First-principles data

- monoclinic MgIn (C2/m): MS0 ΔEf -0.13 eV per atom
- Zr4Ti4Ag3Au (I4mm): SOGGA ΔEf -0.15 eV per atom
- trigonal TiV₃In₂Ge₂ (P3m1): BEEF-vdW ΔEf 0.15 eV per atom
- rhombohedral Hf₃Co₄Al (R3̄m): rev-vdW-DF2 (remark: doubtful: it includes the strain energy of another functional's geometry) ΔEf -0.50 eV per atom